{"compound": "Ti3Mo2Al", "space_group": "P4/mmm", "system": "under an applied pressure of 12 GPa", "method": "MACE-MPA-0 (machine-learned potential)", "volume per atom [Å³/atom]": 15.0}
{"compound": "Na2LiCu3Si6", "space_group": "R32", "method": "PET-OMat-S (machine-learned potential)", "remark": "without LO-TO splitting", "highest phonon wavenumber at q = 0 (without LO–TO splitting) [1/cm]": 495}
{"compound": "UNi5", "space_group": "F-43m", "system": "+4.5% biaxial strain parallel to (111)", "method": "PET-OMat-S (machine-learned potential)", "E_strained − E_unstrained [meV atom⁻¹]": 46.92, "half-trace of the in-plane stress tensor (compression negative) [GPa]": 11.77}
{"compound": "Au2CuSn", "space_group": "P4/mmm", "method": "HSE", "formation energy from the elements [eV per atom]": -0.02}
{"compound": "HfTa3Nb2Ru6", "space_group": "P4mm", "method": "GGA-PBEsol", "bulk modulus K [GPa]": 247}
{"compound": "Hf3S3Se2Te", "space_group": "Cm", "method": "rev-vdW-DF2", "formation energy from the elements [eV per atom]": -1.26}
{"compound": "Cd4Ag4Bi3Sb", "space_group": "I4mm", "system": "fixed Mg4Ag4Bi3Sb cell", "method": "optB86b-vdW", "DOS near EF (about ±0.4 eV) [states/eV per atom]": 0.334}
{"compound": "Pb2Lu2O5", "space_group": "P4/mmm", "method": "mBJ", "hole effective mass (harmonic mean over directions) [m_e]": 0.938}
{"compound": "antifluorite dipotassium hexabromoosmate", "system": "uniaxially strained by +1% along [111]", "method": "GGA-PBEsol", "DOS near EF (about ±0.2 eV) [states/eV per atom]": 0.531, "spin polarisation near the Fermi level [%]": -96.26, "largest atomic spin magnetic moment [μ_B]": 1.286, "E_strained − E_unstrained [meV atom⁻¹]": 0.140, "tension-positive uniaxial stress [GPa]": 0.229}
{"compound": "Na3Mn2SbO6", "space_group": "C2/m", "method": "GGA-PBEsol", "formation energy from the elements [eV per atom]": -1.61}
{"compound": "Sc2AuAl4Ge2", "space_group": "I4/mmm", "method": "GGA-PBEsol", "volume per atom [Å³/atom]": 18.0}
{"compound": "WC-type tantalum(IV) carbide", "method": "MACE-MPA-0 (machine-learned potential)", "bulk modulus K [GPa]": 301, "measured": "TaC (rock salt, Fm-3m): bulk modulus = 283 GPa (single crystal, from measured single-crystal elastic constants)"}
{"compound": "SrPtGa6", "space_group": "P4/mmm", "method": "AM05", "remark": "doubtful: it includes the strain energy of another functional's geometry", "formation energy from the elements [eV per atom]": -0.51}
{"compound": "SrPtH4", "space_group": "Immm", "method": "revTPSS", "theoretical minimum direct band gap [eV]": 1.981}
{"compound": "Au2CuSn4", "space_group": "C2/m", "system": "+4.5% biaxial strain in the (010) plane", "method": "GGA-PBEsol", "DOS near EF (about ±0.2 eV) [states/eV per atom]": 0.381, "half-trace of the in-plane stress tensor (compression negative) [GPa]": 3.433}
{"compound": "Fe2PdAlC", "space_group": "P4/mmm", "method": "r²SCAN", "remark": "doubtful", "formation energy from the elements [eV per atom]": -0.02}
{"compound": "C12H9NOS2", "space_group": "P21/c", "system": "under an applied pressure of 1 GPa", "method": "HSE06+D3(BJ)", "theoretical minimum direct band gap [eV]": 3.464, "hole effective mass (harmonic mean over directions) [m_e]": 1.580}
{"compound": "Au3Ni4", "space_group": "C2/m", "method": "PET-OMat-S (machine-learned potential)", "remark": "without LO-TO splitting", "highest phonon wavenumber at q = 0 (without LO–TO splitting) [1/cm]": 219}
{"compound": "Ge3Se2S", "space_group": "Amm2", "system": "+1.6% biaxial strain parallel to (001)", "method": "rev-vdW-DF2", "DOS near EF (about ±0.2 eV) [states/eV per atom]": 0.065, "E_strained − E_unstrained [meV atom⁻¹]": 2.153, "half-trace of the in-plane stress tensor (compression negative) [GPa]": 1.020}
{"compound": "Au3Mg", "space_group": "I4/mmm", "method": "revTPSS", "DOS near EF (about ±0.2 eV) [states/eV per atom]": 0.295, "Fermi velocity averaged over the Fermi surface [10⁵ m/s]": 11.63}
{"compound": "LiTiRhSn", "space_group": "F-43m", "method": "GGA-PBEsol", "formation energy from the elements [eV per atom]": -0.70}
{"compound": "In2Ga2ZnCuO8", "space_group": "Pm", "system": "uniaxially strained by -2% along [010]", "method": "r²SCAN", "magnetic moment [μB per atom]": 0.07}
{"compound": "W2MoCo3", "space_group": "Pmm2", "system": "+2.4% biaxial strain parallel to (010)", "method": "r²SCAN", "DOS near EF (about ±0.2 eV) [states/eV per atom]": 1.150, "half-trace of the in-plane stress tensor (compression negative) [GPa]": 5.386}
{"compound": "PbCoS2", "space_group": "P4/nmm", "system": "(110)-layered antiferromagnetic order", "method": "GGA-PBEsol", "DOS near EF (about ±0.4 eV) [states/eV per atom]": 0.568, "relative energy (reference: run with ferromagnetic initial moments) [meV per Co atom]": -17.91}